First-principles data

With r2SCAN+rVV10, we obtain for an isolated slab with 5 metal-atom layers built from bulk P21/c ZrO₂ in the (010) orientation (bare surfaces) (remark: not checked against measurements) a mean interplanar spacing of cation planes 1 and 2 over both film surfaces, indexed from each surface inwards of 2.404 Å and a mean interplanar spacing of cation planes 2 and 3 over both film surfaces, indexed from each surface inwards of 2.641 Å.